DFT results

crystal  space group  expt.  functional  remark  result
K(110)/PrBr3(10-10)  -  -  r2SCAN+rVV10 with HSE06 band edges  this method failed a lab check: a barrier's change between two metals on one substrate; 4f levels left out  electron injection barrier 0.191 eV; hole injection barrier 4.12 eV
Sc4SbTe4  C2/m  -  r2SCAN+rVV10  -  elastic shear modulus 35 GPa; elastic modulus (E) 86 GPa
F-43m CdTe(110) on F-43m ZnSe(110)  -  the interface of ZnSe with CdTe: valence band offset = 0.2 eV (in size, (100) face, ZnSe on CdTe(100), photoemission), conduction band offset = 0.96 eV (in size, (100) face, ZnSe on CdTe(100), photoemission)  r2SCAN+rVV10 with HSE06 band edges  -  VBO (film relative to the substrate) 0.489 eV; CBO (film relative to the substrate) -0.561 eV
MgO(100) grown on CoF2(110)  -  -  r2SCAN+rVV10 with HSE06 band edges  -  VBO (film relative to the substrate) -0.201 eV; CBO (film relative to the substrate) 1.52 eV
single-layer MoSSe (S side down)/RhTe2  -  -  r2SCAN+rVV10 with HSE06 band edges  this method failed a lab check: a barrier's change between two contacts, against spectra  electron injection barrier 0.583 eV; hole injection barrier 1.36 eV
Mg(10-11) on a Cr(110) substrate, fit 2  -  -  r2SCAN+rVV10  -  ideal work of separation (W_sep) 2.67 J m⁻²; shortest nearest-neighbour distance across the interface 2.64 angstrom; work function of the film minus that of the substrate -0.909 eV
C2/m NbAs2(20-1) on R3m MoS2(0001), fit 2  -  -  r2SCAN+rVV10  -  shortest nearest-neighbour distance across the interface 3.07 angstrom; interfacial dipole -0.0664 eV
TiN(100) on an Ag2SO4(001) substrate  -  -  r2SCAN+rVV10  this method failed a lab check: work of separation  ideal work of separation (W_sep) 1.18 J m⁻²
Ba4Sb2O(001) grown on AlGa3N4(010) [wurtzite (11-20)]  -  -  r2SCAN+rVV10 with HSE06 band edges  -  VBO (film relative to the substrate) 2.57 eV; CBO (film relative to the substrate) -0.207 eV
TiAl3(112) on a cubic BN(110) substrate  -  -  r2SCAN+rVV10  this method failed a lab check: work of separation  ideal work of separation (W_sep) 1.93 J m⁻²
BaAgP(0001) on a cubic BN(111)B substrate  -  -  r2SCAN+rVV10  -  shortest nearest-neighbour distance across the interface 1.91 angstrom
Pnma SrCO3(001) on R-3m RbSmSe2(10-14)  -  -  r2SCAN+rVV10 with HSE06 band edges  4f levels left out  VBO (film relative to the substrate) -2.13 eV; CBO (film relative to the substrate) 1.76 eV
Nb(110)/MgF2(110)  -  -  r2SCAN+rVV10 with HSE06 band edges  this method failed a lab check: a barrier's change between two metals on one substrate  electron injection barrier 2.49 eV; hole injection barrier 7.14 eV
TiN on Ga2AsSb(110)  -  -  r2SCAN with HSE06 band edges  this method failed a lab check: a barrier's change between two contacts on one III–V crystal; this method failed a lab check: a barrier's change between two nitrides or other such compounds on Si or Ge  electron injection barrier 0.00580 eV; hole injection barrier 0.406 eV
Zr5Te4(110)/cubic PbTiO3(100)  -  -  r2SCAN+rVV10 with HSE06 band edges  this method failed a lab check: a barrier's change between two metals on one substrate  electron injection barrier 0.0431 eV; hole injection barrier 2.66 eV
BaO(100) on a cubic ZrO2(110) substrate  -  -  r2SCAN+rVV10  -  ideal work of separation (W_sep) 1.42 J m⁻²; shortest nearest-neighbour distance across the interface 2.04 angstrom; interfacial dipole -2.04 eV